Calculated properties

amorphous In-Ga-Zn oxide (In:Ga:Zn = 4:1:1), O atom (neighbours In at 2.10 Å (which has 5 O), In at 2.15 Å (5 O), In at 2.18 Å (4 O); 2.34 Å from the defect) at an O vacancy holding one H (charge -1; as H on metal; the missing O was bonded to 2 In, 1 Ga and 1 Zn; nearest metals Zn at 1.8 Å, In at 1.8 Å, Zn at 2.5 Å, In at 2.7 Å and In at 3.5 Å) | LAK on r²SCAN geometries (remark: such values missed their lab check; a learned potential made the glass; it may ionize in a larger cell; metals trap two of the electrons, and in HSE06 such forms are almost never as stable as charge +1) | quadrupole coupling C_Q of ¹⁷O 5.45 MHz | field-gradient asymmetry η 0.20
gas-phase reaction Si(CH3)3(OCH3) + Si(NH2)4 → Si(CH3)3(NHSi(NH2)3) + CH3OH, second reactant: a molecular model of an amino group; surface modeled: silicon nitride | PW6B95-D3(BJ)//ωB97X-D3(BJ) (remark: not checked against measurements) | activation enthalpy at 298 K (from separated reactants, singlet path) 132.3 kJ/mol
anatase polymorph of TiO2 with 1 Be and 2 Ta incorporated substitutionally at Ti sites for every 8 formula units, lowest arrangement found, stress-free, space group P1 | r²SCAN+rVV10 (remark: not checked against measurements) | largest displacement of O from its ideal site 0.30 Å
Al(C2H5)2Cl adsorbed on Al/Ir-terminated IrAl(110) | optB88-vdW//rev-vdW-DF2 (remark: the same calculation in rev-vdW-DF2 missed its lab check on binding energies) | harmonic free energy of adsorption at 10 Pa (200 °C) -0.59 eV | harmonic free energy of adsorption at 10 Pa (300 °C) -0.29 eV | harmonic free energy of adsorption at 10 Pa (400 °C) 0.01 eV
reaction Ru(dmbd)(CO)* → Ru(dmbd)* + CO* on Ru(10-11), dmbd: 2,3-dimethylbutadiene | rev-vdW-DF2 (remark: this method puts whole depositions too far uphill) | reaction energy (each species adsorbed separately) 0.08 eV
aqueous [Ni(C2H5O7P2)(H2O)4]⁻, octahedral, triplet, ligand bound by 2 phosphoryl O, protonated at alcohol O and phosphoryl O; ligand, in any protonation state: 1-hydroxyethane-1,1-diphosphonate | B3LYP-D4/C-PCM with no outer waters | highest harmonic wavenumber 3829 cm-1
cubic zinc-blende Al0.75Sc0.25N with 4.17% of the cations substituted by Y, stress-free, one quasi-random Al34Sc12Y2N48 cell | DFT (LDA) (remark: not checked against measurements) | energy relative to the wurtzite phase 111.0 meV per formula unit
WF5 adsorbed on the Si-terminated (112) surface of tetragonal WSi2 | RPBE//rev-vdW-DF2 (remark: the same calculation in rev-vdW-DF2 missed its lab check; some starts fell apart, so it may be short-lived) | adsorption energy (negative if bound) -1.40 eV | formation energy (against W(s), HF(g) and H2(g)) -2.24 eV
a-SiO2 slab with 4.1 surface OH per nm², reaction O-H* + HfCpCl3 → O-HfCl3* + CpH (HfCpCl3 = trichloro(cyclopentadienyl)hafnium), 1.45 nm² cell, gas at 10 Pa | transition-state theory on rev-vdW-DF2//r²SCAN+rVV10 (remark: this method missed its lab check on sticking probabilities; one patch of a glass that a learned potential made; the adsorbed and transition states count from slightly different forms of the surface; the reference surface relaxed to a lower form; the slab has a lower form; with estimated vibrations) | log10 of the rate constant of the reaction from the adsorbed state in s⁻¹ (250 °C) 3.7
diamond cubic silicon (space group Fd-3m, #227), interstitial nitrogen neighboring substitutional bismuth (N_i–Bi_Si), charge +2, atom: N with 3 Si at 1.71 to 1.78 Å, part of the defect | PBEsol ΔSCF on r²SCAN geometries (remark: such values missed their lab check; one k-point can split like atoms by about 0.3 eV) | core-level N 1s binding-energy shift (relative to N on Si's site at charge -1) 0.81 eV
a-Al2O3 slab with 7.2 surface OH per nm², reaction [C2H3O2]* + Ru(tmm)(CO)3 → [C2H3O2]Ru(tmm)(CO)2* + CO (Ru(tmm)(CO)3 = tricarbonyl(trimethylenemethane)ruthenium) at a full inhibitor layer of acetic acid (bound by AcOH + OH* → C2H3O2* + H2O; 5.4 per nm²), 1.11 nm² cell | HSE06-D3(BJ)//r²SCAN+rVV10 (remark: not checked against measurements; an unconfirmed saddle; one patch of a glass that a learned potential made; the reference layer relaxed to a lower form; the slab has a lower form) | transition-state energy (relative to the separated reactants) 1.29 eV | activation barrier (from the adsorbed state) 1.80 eV
gas-phase dissociative electron attachment e⁻ + GeEtCl3 → GeEtCl2⁻ + Cl | ωB97M-V//ωB97X-D3(BJ) (remark: not checked against measurements) | thermochemical threshold energy at 0 K 1.13 eV